Q: What does DFT-PBE give for Ga2AlAs3(010) surface (Imm2) (12.2 Å thick)?
A: The ionization potential is 5.08 eV.